DFT results

[r2SCAN meta-GGA] CaZrFe₂Si₂C (space group Cm, no. 8): absolute value of eQV_zz/h at the zirconium nucleus = 11.3 MHz, Zr NQR frequency ν_NQR (highest line) = 3.17 MHz, main component Vzz of the EFG tensor at C = -2.55 ×10²¹ V/m², asymmetry parameter of the electric field gradient at C = 0.53
[r2SCAN meta-GGA] Ba3InHf2O9 (space group P-3m1): absolute value of eQV_zz/h at the hafnium nucleus = 5.93 MHz, Hf NQR frequency ν_NQR (highest line) = 1.27 MHz
[r2SCAN meta-GGA] strontium titanium trioxide (SrTiO₃) (space group Imma, no. 74): absolute value of eQV_zz/h at the titanium nucleus = 0.530 MHz, Ti NQR frequency ν_NQR (highest line) = 0.113 MHz
[r2SCAN+U] SrVSi₂O₆ (space group C2/c, no. 15): absolute value of eQV_zz/h at the vanadium nucleus = 0.961 MHz, V NQR frequency ν_NQR (highest line) = 0.205 MHz, main component Vzz of the EFG tensor at Si = -4.79 ×10²¹ V/m², asymmetry parameter of the electric field gradient at Si = 0.48
[r2SCAN+rVV10] ZrTaS₄ (space group C2/m, no. 12): absolute value of eQV_zz/h at the tantalum nucleus = 981 MHz, Ta NQR frequency ν_NQR (highest line) = 204 MHz
[r2SCAN meta-GGA] LiCe(BH4)3Cl (space group I-43m): absolute value of eQV_zz/h at the chlorine nucleus = 3.66 MHz, Cl NQR frequency ν_NQR (highest line) = 1.83 MHz
[r2SCAN meta-GGA] Rh₆CuZn (space group C2/m, no. 12): absolute value of eQV_zz/h at the zinc nucleus = 1.33 MHz, Zn NQR frequency ν_NQR (highest line) = 0.393 MHz
[r2SCAN meta-GGA] Sr₂NiZn₇ (space group P-4m2, no. 115): absolute value of eQV_zz/h at the nickel nucleus = 1.54 MHz, Ni NQR frequency ν_NQR (highest line) = 0.772 MHz
[r2SCAN+rVV10] CuC₅NH₃I₄ (space group P-1, no. 2): absolute value of eQV_zz/h at the nitrogen nucleus = 3.25 MHz, N NQR frequency ν_NQR (highest line) = 2.61 MHz
[r2SCAN+U] Ca₂CrVO₇ (space group Cm, no. 8): absolute value of eQV_zz/h at the chromium nucleus = 28.5 MHz, Cr NQR frequency ν_NQR (highest line) = 15.0 MHz, main component Vzz of the EFG tensor at V = 3.68 ×10²¹ V/m², asymmetry parameter of the electric field gradient at V = 0.21, absolute value of eQV_zz/h at the vanadium nucleus = 4.63 MHz, V NQR frequency ν_NQR (highest line) = 0.988 MHz
[r2SCAN meta-GGA] BaP₆N₁₂H₄ (space group Fmm2, no. 42): absolute value of eQV_zz/h at the hydrogen nucleus = 0.236 MHz, H NQR frequency ν_NQR (highest line) = 0.187 MHz
[r2SCAN+rVV10] antimony sesquioxide (Sb₂O₃) (space group Fd-3m, no. 227): absolute value of eQV_zz/h at the oxygen nucleus = 6.14 MHz, O NQR frequency ν_NQR (highest line) = 1.70 MHz
[r2SCAN meta-GGA] ScZr₃N (space group P2₁/c, no. 14): absolute value of eQV_zz/h at the nitrogen nucleus = 0.269 MHz, N NQR frequency ν_NQR (highest line) = 0.217 MHz
[r2SCAN meta-GGA] Co₂Al₂Si (space group P-3m1, no. 164): absolute value of eQV_zz/h at the aluminum nucleus = 7.91 MHz, Al NQR frequency ν_NQR (highest line) = 2.37 MHz, main component Vzz of the EFG tensor at Si = 5.79 ×10²¹ V/m², asymmetry parameter of the electric field gradient at Si = 0.00
[r2SCAN meta-GGA] HfTiCN (space group R3m, no. 160): absolute value of eQV_zz/h at the titanium nucleus = 0.402 MHz, Ti NQR frequency ν_NQR (highest line) = 0.086 MHz, main component Vzz of the EFG tensor at C = 0.07 ×10²¹ V/m², asymmetry parameter of the electric field gradient at C = 0.00, main component Vzz of the EFG tensor at N = -0.30 ×10²¹ V/m², asymmetry parameter of the electric field gradient at N = 0.00
[r2SCAN meta-GGA] Mg₄In₄Ga (space group I4/mmm, no. 139): absolute value of eQV_zz/h at the indium nucleus = 79.6 MHz, In NQR frequency ν_NQR (highest line) = 13.3 MHz, main component Vzz of the EFG tensor at Ga = -4.73 ×10²¹ V/m², asymmetry parameter of the electric field gradient at Ga = 0.00, absolute value of eQV_zz/h at the gallium nucleus = 19.6 MHz, Ga NQR frequency ν_NQR (highest line) = 9.78 MHz
[r2SCAN meta-GGA] K₂SmMoO₄(PO₄) (space group Ibca, no. 73): absolute value of eQV_zz/h at the molybdenum nucleus = 1.81 MHz, Mo NQR frequency ν_NQR (highest line) = 0.509 MHz, main component Vzz of the EFG tensor at P = 1.77 ×10²¹ V/m², asymmetry parameter of the electric field gradient at P = 0.12
[r2SCAN+U] Rb₂Cu(CO₃)₂ (space group C2/m, no. 12): absolute value of eQV_zz/h at the copper nucleus = 39.3 MHz, Cu NQR frequency ν_NQR (highest line) = 19.6 MHz, main component Vzz of the EFG tensor at C = 2.99 ×10²¹ V/m², asymmetry parameter of the electric field gradient at C = 0.39
[r2SCAN+U] Ba₂La₂MnW₂O₁₂ (space group R-3m, no. 166): absolute value of eQV_zz/h at the lanthanum nucleus = 57.0 MHz, La NQR frequency ν_NQR (highest line) = 12.2 MHz, main component Vzz of the EFG tensor at Mn = 2.98 ×10²¹ V/m², asymmetry parameter of the electric field gradient at Mn = 0.01, absolute value of eQV_zz/h at the manganese nucleus = 23.8 MHz, Mn NQR frequency ν_NQR (highest line) = 7.13 MHz
[r2SCAN meta-GGA] Ca(AsF6)F (space group P-1): absolute value of eQV_zz/h at the arsenic nucleus = 43.3 MHz, As NQR frequency ν_NQR (highest line) = 21.8 MHz
[r2SCAN+U] NaPu(HF₂)₂F₂ (space group P2₁/c, no. 14): absolute value of eQV_zz/h at the hydrogen nucleus = 0.059 MHz, H NQR frequency ν_NQR (highest line) = 0.046 MHz
[r2SCAN meta-GGA] HfGe (space group Pnma, no. 62): absolute value of eQV_zz/h at the germanium nucleus = 30.4 MHz, Ge NQR frequency ν_NQR (highest line) = 4.75 MHz
[r2SCAN meta-GGA] Ba8Sr2In (space group P-1): absolute value of eQV_zz/h at the indium nucleus = 26.1 MHz, In NQR frequency ν_NQR (highest line) = 4.30 MHz
[r2SCAN meta-GGA] CaPd₂In₇ (space group I4/mmm, no. 139): absolute value of eQV_zz/h at the palladium nucleus = 23.5 MHz, Pd NQR frequency ν_NQR (highest line) = 7.05 MHz